Computed values

near-interface N_O in an a-Al2O3/a-InGaZn4O7 stack, site in the amorphous Al2O3 film, 0.3 Å off interface 1, bonds to 1 aluminum, 1 gallium and 2 zinc
functional: TASK
remark: one site in one model; shallow levels aren't counted; includes a wider rearrangement of the stack; a charge that is stable in HSE06 wasn't tried in r2SCAN
stable charge with the Fermi level at the VBM of amorphous InGaZn4O7: 4 e
stable charge with the Fermi level at the CBM of amorphous InGaZn4O7: -1 e

N_i point defect near the interface of a-HfO2 on a-InGaZn4O7, 0.6 Å into the amorphous HfO2 from interface 2, bonded to 3 O at charge +5, bonded to 1 Hf + 1 In + 1 O + 1 Zn at charge -1
functional: HISS
remark: one site in one model; shallow levels aren't counted; includes a wider rearrangement of the stack; the defect moves or rebonds away from this site; its depth differs with its charge
stable charge with the Fermi level at the VBM of amorphous InGaZn4O7: 5 e
stable charge with the Fermi level at the CBM of amorphous InGaZn4O7: -1 e